Computed values

- Hg3SSe2 [P3m1], at 4 GPa: Stillinger-Weber (force field) (remark: without LO-TO splitting) highest phonon wavenumber at q = 0 (without LO–TO splitting) 359 cm-1
- SnPb$_{2}$Se$_{3}$ (tin lead selenide) [No. 164]: SevenNet-l3i5 (machine-learned potential) (remark: without LO-TO splitting) highest phonon wavenumber at q = 0 (without LO–TO splitting) 153 cm-1
- GdNiAs (gadolinium nickel arsenide) [No. 194], lattice fixed to that of LaNiAs: r2SCAN (remark: without LO-TO splitting) highest phonon wavenumber at q = 0 (without LO–TO splitting) 216 cm-1
- potassium aurate [No. 63], +1.5% biaxial strain parallel to (001): r2SCAN (remark: without LO-TO splitting) highest phonon wavenumber at q = 0 (without LO–TO splitting) 604 cm-1
- In$_{2}$Ga$_{3}$BAs$_{6}$ [No. 25]: PET-MAD-S 1.6 (machine-learned potential) (remark: without LO-TO splitting) highest phonon wavenumber at q = 0 (without LO–TO splitting) 554 cm-1
- ScNbSn [P4/nmm]: PBEsol (remark: without LO-TO splitting) highest phonon wavenumber at q = 0 (without LO–TO splitting) 235 cm-1
- Ge$_{2}$BiGaTe$_{5}$ [No. 8]: PBEsol (remark: doubtful: differences from other cells or methods may come from unequal k-meshes, smearings or other settings; without LO-TO splitting) highest phonon wavenumber at q = 0 (without LO–TO splitting) 192 cm-1
- NaMgBN$_{2}$ [No. 119], -1.5% uniaxial strain parallel to [001]: PBEsol (remark: without LO-TO splitting) highest phonon wavenumber at q = 0 (without LO–TO splitting) 1688 cm-1
- intermetallic Ir$_{3}$Ga$_{2}$Al [No. 123]: PBEsol (remark: without LO-TO splitting) highest phonon wavenumber at q = 0 (without LO–TO splitting) 376 cm-1
- MoIr3 [P63/mmc]: PET-OMat-S (machine-learned potential) (remark: without LO-TO splitting) highest phonon wavenumber at q = 0 (without LO–TO splitting) 219 cm-1
- intermetallic Mg$_{2}$Pd$_{2}$Al [No. 71], +1% uniaxial strain parallel to [001]: HSE06 (remark: without LO-TO splitting) highest phonon wavenumber at q = 0 (without LO–TO splitting) 374 cm-1
- intermetallic Ca$_{2}$Ag$_{8}$ZnHg [No. 187], lattice fixed to that of Sr$_{2}$Ag$_{8}$ZnHg: PET-MAD-S 1.6 (machine-learned potential) (remark: without LO-TO splitting) highest phonon wavenumber at q = 0 (without LO–TO splitting) 205 cm-1
- Al$_{3}$Ga$_{3}$P$_{4}$As$_{2}$ [No. 156]: PET-OMAD-S (machine-learned potential) (remark: without LO-TO splitting) highest phonon wavenumber at q = 0 (without LO–TO splitting) 446 cm-1
- Ga$_{5}$Al$_{3}$N$_{8}$ (gallium aluminum nitride) [No. 160]: PBEsol (remark: without LO-TO splitting) highest phonon wavenumber at q = 0 (without LO–TO splitting) 811 cm-1
- Sc4As3S [Cmmm]: PBEsol (remark: without LO-TO splitting) highest phonon wavenumber at q = 0 (without LO–TO splitting) 287 cm-1
- intermetallic HfZr$_{4}$Au [No. 123]: r2SCAN (remark: without LO-TO splitting) highest phonon wavenumber at q = 0 (without LO–TO splitting) 186 cm-1